First-principles data

According to LDA, Y3Sb2Se [P-3m1] has a near-Fermi-level density of states (DOS, window half-width ≈ 0.4 eV) of 0.314 states/eV per atom.
According to r2SCAN, tetragonal Ti2Co2Al [P4/mbm] has a cell parameter a of 6.798 Å, a cell length c of 2.918 Å, a crystallographic density Dx of 5.925 g/cm³, an average nearest-neighbor distance of 2.467 Å and a smallest interatomic separation of 2.421 Å.
According to HSE06, SrNi2Ga2 [P4/nmm] has a calculated energy gap of 0.0 eV.
At the r²SCAN+SOC level, rhombohedral Au2Sn3 [R-3c] shows a near-Fermi-level density of states (DOS, window half-width ≈ 0.2 eV) of 0.394 states/eV per atom.
According to r2SCAN, a (100)-oriented surface of tetragonal Co2NiAl5 [I4mm] (slab thickness = 9.9 Å) has an average nearest-neighbor distance of 2.433 Å, a slab thickness between the outermost nuclei of 8.557 Å and a smallest interatomic separation of 2.332 Å.
According to PBEsol, KTl2F7 [Cmmm] has a calculated energy gap of 2.0 eV.
According to PET-OMat-S (machine-learned potential), the neutral Ta vacancy (VTa) in tetragonal TaRu2Pt [P4/mmm] (32-site supercell, all Δμ = 0 relative to the elemental phases) has a defect formation energy of 4.6 eV.
According to HSEsol, tetragonal Cu2MoSe4 [P-42m] has a calculated energy gap of 1.3 eV.
At the r2SCAN level, Co6PdPt3Ni6 [Fmm2] shows a heat of formation of -0.1 eV atom⁻¹.
At the rev-vdW-DF2 level, the (100) surface of TiMo2Al2 [P4/mbm] (10.1 Å film) shows a vacuum work function of 4.4 eV.
According to PET-OMat-S (machine-learned potential), a Li atom occupying a Ga lattice site (LiGa) in tetragonal Ga2S2Te [I4_1md] (1 out of 12) has a ΔE_sub of 0.2 eV.
According to HISS, a (110)-oriented surface of cubic MgScRhPd [F-43m] (slab thickness = 4.5 Å) (remark: doubtful: it includes the strain energy of another functional's geometry) has a γ_surf of 1.4 J/m2.